DFT-r2SCAN predicts that interstitial W (W_i) diffusion in HfC [Fm-3m, cubic] has a QTAIM (Bader) net atomic charge of W at the saddle point of 0.89 e, a μ(W) at the transition state of 0 μ_B, a transition-state relaxation volume of 28.7 Å³, a shortest W–C separation in the transition-state geometry of 1.97 Å and a shortest W–Hf separation in the transition-state geometry of 2.29 Å.
DFT-r2SCAN gives W replacing Re at the I2 fault, (0001) plane, in Re [P63/mmc, hexagonal] a Bader charge of W at the site nearest the fault plane of 0.60 e, a dNN(W), site closest to fault plane of 2.752 Å, a Bader charge of W far from the fault of 0.63 e, a W nearest-neighbour distance far from the fault plane of 2.766 Å and a ΔV_rel at a site remote from the fault plane of 1.4 Å³.